Simulation summary

| Formula | Space group | System | Method | Remark | Result |
|---|---|---|---|---|---|
| Y$_{2}$Ir$_{2}$In | Immm, No. 71 | - | r²SCAN | - | density of states within about 0.2 eV of the Fermi level 0.644 states/eV per atom; Drude plasma energy (mean over directions) 3.798 eV; resistivity times mean free path, ρλ (mean over directions) 15.48 10⁻¹⁶ Ω m² |
| WCo | P4/mmm, No. 123 | - | LAK | - | density of states within about 0.2 eV of the Fermi level 0.470 states/eV per atom; mean Fermi velocity 6.324 10⁵ m/s |
| NbMo2Pt | P4/mmm | - | GGA-PBEsol | - | density of states within about 0.2 eV of the Fermi level 1.005 states/eV per atom; mean Fermi velocity 5.189 10⁵ m/s; shear modulus (Hill average) 76.17 GPa; Young's modulus (Hill average) 208.2 GPa; elastic constant C11 315.9 GPa; elastic constant C12 259.5 GPa |
| InGa4N4Sb | R3m | - | r²SCAN | doubtful | density of states within about 0.2 eV of the Fermi level 0.126 states/eV per atom |
| η-AuSn$_{4}$ | Ccce, No. 68 | +1.6% (001) biaxial strain, out-of-plane dimension fixed | HSE03+SOC | - | density of states within about 0.2 eV of the Fermi level 0.426 states/eV per atom; energy relative to the unstrained cell 5.401 meV/atom; mean in-plane stress, positive in tension 1.967 GPa |
| Mn2GeSe4 | Cmmm | on the lattice of Mn2SnSe4 | r2SCAN+rVV10 | - | density of states within about 0.2 eV of the Fermi level 0.196 states/eV per atom; largest spin moment on one atom 4.418 μB |
| TiRhCu$_{4}$ | F$\bar{4}$3m, No. 216 | - | SCAN | - | density of states within about 0.2 eV of the Fermi level 0.724 states/eV per atom |
| HfTi$_{2}$Zn$_{3}$ | P$\bar{3}$m1, No. 164 | - | AM05 | - | density of states within about 0.2 eV of the Fermi level 0.399 states/eV per atom |
| Zr2V3Ir | R-3m | - | MS-PBEl | - | density of states within about 0.2 eV of the Fermi level 0.619 states/eV per atom |
| CaPd$_{2}$AgZn$_{2}$ | P$\bar{3}$m1, No. 164 | - | r²SCAN | - | density of states within about 0.2 eV of the Fermi level 0.371 states/eV per atom |
| Ti3Zr3Au2 | R32 | - | rev-vdW-DF2 | - | density of states within about 0.2 eV of the Fermi level 1.016 states/eV per atom |
| Mg$_{2}$Y$_{3}$Li | P4/mmm, No. 123 | - | HSE | - | density of states within about 0.2 eV of the Fermi level 0.979 states/eV per atom |
| CaAuZn$_{3}$ | I4mm, No. 107 | - | GGA-PBEsol | - | density of states within about 0.2 eV of the Fermi level 0.452 states/eV per atom; Drude plasma energy (mean over directions) 6.587 eV; Drude plasma energy (in the basal plane) 6.824 eV; Drude plasma energy (along c) 6.085 eV; resistivity times mean free path, ρλ (mean over directions) 9.893 10⁻¹⁶ Ω m²; resistivity times mean free path, ρλ (in the basal plane) 8.958 10⁻¹⁶ Ω m² |
| WTaCu$_{2}$ | P$\bar{6}$m2, No. 187 | constrained to the TiTaCu$_{2}$ lattice | r²SCAN | - | density of states within about 0.2 eV of the Fermi level 0.700 states/eV per atom; mean Fermi velocity 4.410 10⁵ m/s; Drude plasma energy (mean over directions) 5.574 eV; Drude plasma energy (in the basal plane) 6.055 eV; Drude plasma energy (along c) 4.456 eV; resistivity times mean free path, ρλ (mean over directions) 8.448 10⁻¹⁶ Ω m² |
| BaAg$_{2}$Si$_{2}$ | I4/mmm, No. 139 | (110) plane strained biaxially by -1% | LDA (VWN) | - | density of states within about 0.2 eV of the Fermi level 0.375 states/eV per atom |
| BiGaSeTe2 | R-3m | - | r²SCAN | - | density of states within about 0.2 eV of the Fermi level 0.043 states/eV per atom |
| Sr4PtAu | P4/mmm | - | HSE | - | density of states within about 0.2 eV of the Fermi level 0.436 states/eV per atom |
| RuCuAl$_{2}$ | R3m, No. 160 | constrained to the AgCuAl$_{2}$ lattice | OFR2 | - | density of states within about 0.2 eV of the Fermi level 0.558 states/eV per atom |
| Zr$_{2}$GaC | R3m, No. 160 | - | HSE | - | density of states within about 0.2 eV of the Fermi level 0.238 states/eV per atom; mean Fermi velocity 6.348 10⁵ m/s |
| NbW$_{4}$Mo | C2/m, No. 12 | ε_[010] = +1.5%, uniaxial | HSE | - | density of states within about 0.2 eV of the Fermi level 0.290 states/eV per atom; energy relative to the unstrained cell 3.985 meV/atom; uniaxial stress, positive in tension 5.066 GPa |
| NbIrCo$_{2}$ | P4/mmm, No. 123 | - | N12 | - | density of states within about 0.2 eV of the Fermi level 0.843 states/eV per atom; mean Fermi velocity 3.132 10⁵ m/s; shear modulus (Hill average) 143.4 GPa; Young's modulus (Hill average) 366.6 GPa; elastic constant C11 425.9 GPa; elastic constant C12 231.8 GPa |
| PtCoO2 | R-3m | - | LDA | - | density of states within about 0.2 eV of the Fermi level 0.174 states/eV per atom; mean Fermi velocity 5.971 10⁵ m/s |
| CsVS2 | C2/c | on the lattice of CsVSe2 | v2-sregTM | - | density of states within about 0.2 eV of the Fermi level 0.789 states/eV per atom; spin polarisation near the Fermi level -36.99 %; largest spin moment on one atom 1.167 μB |
| VWCN | Pm, No. 6 | constrained to the TaWCN lattice | GGA-PBEsol | - | density of states within about 0.2 eV of the Fermi level 0.141 states/eV per atom |